Calculated properties

- MgS, (001) film, ca. 10 Å thick: DFT-PBEsol ionization energy 5.59 eV
- BiSbSeTe2 in C2/m, monoclinic, sheet, 1 ML: PBE+D3 ionization energy 5.22 eV